DFT results

| Formula | Space group | System | Theory | Remark | Result |
|---|---|---|---|---|---|
| selenium disulphide | C2 | - | r2SCAN+rVV10 and r2SCAN | signs depend on the cell's orientation | piezoelectric stress coefficient (e34) -0.08 C/m²; piezoelectric stress coefficient (e36) 0.00 C/m² |
| BaV3(BO3)4 | P1 | - | PBEsol+U | - | highest polar longitudinal frequency 1365 cm-1 |
| RbIn3Cr2O8(OH)6 | R-3m | holes | HSE06 + spin-orbit coupling | - | Seebeck coefficient at 900 K (doping 1e+18 per cm³) 699 μV/K; Seebeck coefficient at 900 K (doping 1e+19 per cm³) 501 μV/K; Seebeck coefficient at 900 K (doping 1e+20 per cm³) 304 μV/K; Seebeck coefficient at 900 K (doping 1e+21 per cm³) 125 μV/K |
| InGeTaO6 | P-31c | holes | HSE06 + spin-orbit coupling | - | Seebeck coefficient at 600 K (doping 1e+18 per cm³) 828 μV/K; Seebeck coefficient at 600 K (doping 1e+19 per cm³) 630 μV/K; Seebeck coefficient at 600 K (doping 1e+20 per cm³) 431 μV/K; Seebeck coefficient at 600 K (doping 1e+21 per cm³) 236 μV/K |
| Mg3MnN4 | Pmn2_1 | - | r²SCAN | - | site moments (Mn) 0.95 μB |
| MgV2O4 | I4_1/a | Mg 2p photoelectron line, reference: magnesium, in space group 194 | r²SCAN | - | binding energy from the valence band top 49.96 eV; binding energy shift 0.46 eV; initial state part of the shift -1.45 eV; screening part of the shift 1.90 eV |
| ordered InAs0.75P0.25 | Pmm2 | - | r2SCAN and r2SCAN+rVV10 | - | highest polar longitudinal frequency 323 cm-1 |
| SrCo2(AsO4)2 | P-1 | - | r2SCAN+U | - | isochoric specific heat at 298 K 0.504 J/(g K) |